formula, symmetry, functional, result, observed
KAgCd3S4, "Cm, No. 8", r2SCAN, V/N 25.6 Å3/atom, -
TiNiAs, "Pnma, No. 62", r2SCAN, formation enthalpy -0.83 eV atom⁻¹, -
V2PO4N, "Cc, No. 9", r2SCAN+rVV10, theoretical density 4.03 g/cm^3; cohesive energy per atom 5.94 eV atom⁻¹, -
Li2CaCr2O8, P-3, r2SCAN, V/N 14.0 Å3/atom, -
hexagonal lanthana, "P-3m1, No. 164", "r2SCAN, quasi-harmonic to first order", "r2SCAN-calculated average linear thermal expansivity at T = 300 K 13.2 10⁻⁶/K; linear thermal expansivity α averaged from 300 K to 1000 K using the r2SCAN meta-GGA 14.1 10⁻⁶/K; Grüneisen γ (300 K, r²SCAN) 2.08", linear thermal expansion coefficient = 12 10⁻⁶/K (298 to 1273 K)
Zr2TeBr6, "C2/m, No. 12", r2SCAN+rVV10, formation enthalpy -1.47 eV atom⁻¹, -
lithium fluoride (LiF), "Fm-3m, No. 225", r2SCAN+rVV10, formation enthalpy -3.20 eV atom⁻¹, formation enthalpy = -3.192 eV/atom (298 K)
ordered Cs0.5Li0.5ScS2, "R-3m, No. 166", r2SCAN+rVV10, theoretical density 3.46 g/cm^3; formation energy with respect to competing phases 11 meV/atom; cohesive energy per atom 4.91 eV atom⁻¹, -